{"compound": "hydrogenated amorphous SiCN with 39 atomic percent hydrogen (simulated as Si36N22C28H54)", "system": "reaction Si-H + HF → Si-F + H2 of one molecule with one Si-H bond, at one 1.5 Å bond picked for a low transition state, with the attacked Si bonded to 1 H, 2 N and 1 C, and the leaving H to 1 Si, in the product", "method": "r²SCAN+rVV10", "remark": "the glass is a bond-switching model", "net charge on the attacked Si by Bader partitioning [e]": 3.08, "net Bader charge on the reacting molecule's F [e]": -0.88}
{"compound": "a-SiC:H with 42 at.% H (modeled as Si40C44H60)", "system": "reaction Si-Si + H2O → Si-OH + H-Si of one molecule with one Si-Si bond, at one 2.39 Å bond picked for a low transition state, with the attacked Si bonded to 2 C and 2 Si, and the leaving Si to 1 H, 2 C and 1 Si at angles of 98°, 116° and 116° to the bond, with the molecule beside it, before it reacts", "method": "r²SCAN+rVV10", "remark": "the glass is a bond-switching model", "net charge on the attacked Si by Bader partitioning [e]": 1.68, "q_Bader(leaving Si) [e]": 2.00, "net Bader charge on the reacting molecule's O [e]": -1.25, "transferred-H Bader charge [e]": 0.62}
{"compound": "densified SiO2 glass", "system": "reaction Si-O + H2O → Si-OH + H-O of one molecule with one Si-O bond, at one 1.65 Å bond picked for a low transition state, with the attacked Si bonded to 4 O, and the leaving O to 2 Si at an angle of 123° to the bond, before the molecule comes", "method": "r²SCAN+rVV10", "remark": "the glass is a bond-switching model", "net charge on the attacked Si by Bader partitioning [e]": 3.26, "q_Bader(leaving O) [e]": -1.62}
{"compound": "OH-containing amorphous SiO2 (OH/Si molar ratio 1/6, cell composition Si36O75H6)", "system": "reaction Si-O + H2O → Si-OH + H-O of one molecule with one Si-O bond, at one 1.63 Å bond picked for a low transition state, with the attacked Si bonded to 4 O, and the leaving O to 2 Si at an angle of 138° to the bond, before the molecule comes", "method": "r²SCAN+rVV10", "remark": "the glass is a bond-switching model", "net charge on the attacked Si by Bader partitioning [e]": 3.26, "q_Bader(leaving O) [e]": -1.63}
{"compound": "carbon-doped oxide (SiCOH) with one CH3 for every three Si (amorphous Si30C10O55H30 model)", "system": "reaction Si-CH3 + HF → Si-F + CH4 of one molecule with one Si-CH3 bond, at one 1.83 Å bond picked as typical, with the attacked Si bonded to 3 O and 1 C, and the leaving C to 3 H and 1 Si at angles of 110°, 110° and 112° to the bond, before the molecule comes", "method": "r²SCAN+rVV10", "remark": "the glass is a bond-switching model", "net charge on the attacked Si by Bader partitioning [e]": 3.17, "q_Bader(leaving C) [e]": -0.77}
{"compound": "organosilicate glass (SiCOH) with two methyl groups to three Si (modelled as Si27C18O45H54)", "system": "reaction Si-O + H2O → Si-OH + H-O of one molecule with one Si-O bond, at one 1.62 Å bond picked as typical, with the attacked Si bonded to 3 O and 1 C, and the leaving O to 2 Si at an angle of 150° to the bond, in the product", "method": "r²SCAN+rVV10", "remark": "the glass is a bond-switching model", "net charge on the attacked Si by Bader partitioning [e]": 3.15, "q_Bader(leaving O) [e]": -1.50, "net Bader charge on the reacting molecule's O [e]": -1.47, "transferred-H Bader charge [e]": 0.69}
{"compound": "organosilicate glass (SiCOH) with CH3/Si = 1 (Si22C22O33H66 model)", "system": "reaction Si-CH3 + H2O → Si-OH + CH4 of one molecule with one Si-CH3 bond, at one 1.84 Å bond picked as typical, with the attacked Si bonded to 3 O and 1 C, and the leaving C to 3 H and 1 Si at angles of 111°, 111° and 111° to the bond, with the molecule beside it, before it reacts", "method": "r²SCAN+rVV10", "remark": "the glass is a bond-switching model", "net charge on the attacked Si by Bader partitioning [e]": 3.16, "q_Bader(leaving C) [e]": -0.81, "net Bader charge on the reacting molecule's O [e]": -1.27, "transferred-H Bader charge [e]": 0.62}
{"compound": "FSG (SiOF) with 7 at.% F (modeled as Si36F8O68)", "system": "reaction Si-F + HF → Si-F + HF of one molecule with one Si-F bond, at one 1.58 Å bond picked for a low transition state, with the attacked Si bonded to F at 1.58, O at 1.60, O at 1.61 and O at 1.61 Å, and the leaving F to Si at 1.58 Å, the 2nd of 2 such, with the molecule beside it, before it reacts", "method": "r²SCAN+rVV10", "remark": "the glass is a bond-switching model", "net charge on the attacked Si by Bader partitioning [e]": 3.28, "q_Bader(leaving F) [e]": -0.85, "net Bader charge on the reacting molecule's F [e]": -0.78, "transferred-H Bader charge [e]": 0.76}
{"compound": "Si2N2O (amorphous)", "system": "reaction Si-O + HCl → Si-Cl + H-O of one molecule with one Si-O bond, at one 1.63 Å bond picked for a low transition state and for a low product, with the attacked Si bonded to 3 O and 1 N, and the leaving O to 2 Si at an angle of 120° to the bond, at the transition state", "method": "r²SCAN+rVV10", "remark": "a learned potential made the glass; the attacked bond doesn't fully break", "net charge on the attacked Si by Bader partitioning [e]": 3.17, "q_Bader(leaving O) [e]": -1.57, "net Bader charge on the reacting molecule's Cl [e]": -0.65, "transferred-H Bader charge [e]": 0.61}
{"compound": "hydrogenated amorphous silicon nitride (SiN:H) with 20% H (modelled as Si44N62H26)", "system": "reaction Si-N + H2O → Si-OH + H-N of one molecule with one Si-N bond, at one 1.74 Å bond picked for a low transition state, with the attacked Si bonded to 4 N, and the leaving N to 1 H and 2 Si at angles of 115° and 124° to the bond, at the transition state", "method": "r²SCAN+rVV10", "remark": "the glass is a bond-switching model; the attacked bond doesn't fully break", "net charge on the attacked Si by Bader partitioning [e]": 3.11, "q_Bader(leaving N) [e]": -1.90, "net Bader charge on the reacting molecule's O [e]": -1.40, "transferred-H Bader charge [e]": 0.63}
{"compound": "SiOCN (amorphous, 11 at% H, model formula Si40O40N18C10H14)", "system": "reaction Si-N + HCl → Si-Cl + H-N of one molecule with one Si-N bond, at one 1.72 Å bond picked as typical, with the attacked Si bonded to 2 O and 2 N, and the leaving N to 3 Si at angles of 122° and 127° to the bond, before the molecule comes", "method": "r²SCAN+rVV10", "remark": "the glass is a bond-switching model", "net charge on the attacked Si by Bader partitioning [e]": 3.18, "q_Bader(leaving N) [e]": -2.30}
{"compound": "hydrogen-free silicon oxycarbide glass with 9 atomic percent carbon (simulated as Si42C10O64)", "system": "reaction Si-C + H2O → Si-OH + H-C of one molecule with one Si-C bond, at one 1.89 Å bond picked as typical, with the attacked Si bonded to 2 O and 2 C, and the leaving C to 4 Si at angles of 84°, 103° and 112° to the bond, at the transition state", "method": "r²SCAN+rVV10", "remark": "the glass is a bond-switching model", "net charge on the attacked Si by Bader partitioning [e]": 3.04, "q_Bader(leaving C) [e]": -2.48, "net Bader charge on the reacting molecule's O [e]": -1.43, "transferred-H Bader charge [e]": 0.43}
{"compound": "SiBCN (amorphous, 8 at% H, model formula Si28B24N54C8H10)", "system": "reaction Si-N + HF → Si-F + H-N of one molecule with one Si-N bond, at one 1.8 Å bond picked for a low transition state, with the attacked Si bonded to 3 N and 1 C, and the leaving N to 3 Si at angles of 100° and 107° to the bond, at the transition state", "method": "r²SCAN+rVV10", "remark": "the glass is a bond-switching model; the attacked bond doesn't fully break", "net charge on the attacked Si by Bader partitioning [e]": 2.98, "q_Bader(leaving N) [e]": -2.10, "net Bader charge on the reacting molecule's F [e]": -0.82, "transferred-H Bader charge [e]": 0.58}
{"compound": "borophosphosilicate glass with three B and two P to 14 Si (modelled as Si28B6P4O75)", "system": "reaction Si-O + H2O → Si-OH + H-O of one molecule with one Si-O bond, at one 1.62 Å bond picked for a low transition state, with the attacked Si bonded to 4 O, and the leaving O to 2 Si at an angle of 133° to the bond, in the product", "method": "r²SCAN+rVV10", "remark": "the glass is a bond-switching model", "net charge on the attacked Si by Bader partitioning [e]": 3.26, "q_Bader(leaving O) [e]": -1.51, "net Bader charge on the reacting molecule's O [e]": -1.48, "transferred-H Bader charge [e]": 0.70}
{"compound": "Si4O5N2 (amorphous)", "system": "reaction Si-N + HF → Si-F + H-N of one molecule with one Si-N bond, at one 1.84 Å bond picked for a low product, with the attacked Si bonded to 3 O and 1 N, and the leaving N to 3 Si at angles of 110° and 142° to the bond, at the transition state", "method": "r²SCAN+rVV10", "remark": "a learned potential made the glass", "net charge on the attacked Si by Bader partitioning [e]": 3.18, "q_Bader(leaving N) [e]": -2.18, "net Bader charge on the reacting molecule's F [e]": -0.79, "transferred-H Bader charge [e]": 0.67}
{"compound": "Si32C16O48H32 model of organosilicate glass (SiCOH) in which one bridge in four is CH2", "system": "reaction Si-C + H2O → Si-OH + H-C of one molecule with one Si-C bond, at one 1.86 Å bond picked as typical, with the attacked Si bonded to 3 O and 1 C, and the leaving C to 2 H and 2 Si at angles of 106°, 109° and 117° to the bond, with the molecule beside it, before it reacts", "method": "r²SCAN+rVV10", "remark": "the glass is a bond-switching model", "net charge on the attacked Si by Bader partitioning [e]": 3.14, "q_Bader(leaving C) [e]": -1.53, "net Bader charge on the reacting molecule's O [e]": -1.26, "transferred-H Bader charge [e]": 0.62}
{"compound": "Si40O70 model of amorphous SiOₓ with x = 1.75", "system": "reaction Si-O + HF → Si-F + H-O of one molecule with one Si-O bond, at one 1.62 Å bond picked as typical, with the attacked Si bonded to 4 O, and the leaving O to 2 Si at an angle of 125° to the bond, at the transition state", "method": "r²SCAN+rVV10", "remark": "the glass is a bond-switching model; the attacked bond doesn't fully break", "net charge on the attacked Si by Bader partitioning [e]": 3.27, "q_Bader(leaving O) [e]": -1.55, "net Bader charge on the reacting molecule's F [e]": -0.80, "transferred-H Bader charge [e]": 0.68}